r2SCAN run on SnK2Se3 (P-1, triclinic), -1.5% biaxial strain in (001), no Poisson relaxation finished: wavenumber of the lowest-lying optical phonon at the Brillouin zone centre (negative if imaginary) = 36.45 cm^-1, ⟨ε∞⟩ = 4.267, directionally averaged long-wavelength refractive index = 2.066
BLYP run on Nb2C (diniobium carbide) (P-3m1, trigonal) finished: D(E) averaged from about 0.4 eV below to about 0.4 eV above EF = 0.543 states/eV per atom
PET-OMat-S+D3(BJ) (machine-learned potential) run on hcp argon, 2 GPa finished: cell volume per atom = 32.7 Å3/atom
r2SCAN run on GaAlLi2I8 (C2, monoclinic), +1.5% strain along the [001] axis, no transverse cell relaxation finished: wavenumber of the lowest-lying optical phonon at the Brillouin zone centre (negative if imaginary) = 23.53 cm^-1, ⟨ε∞⟩ = 3.292, directionally averaged long-wavelength refractive index = 1.815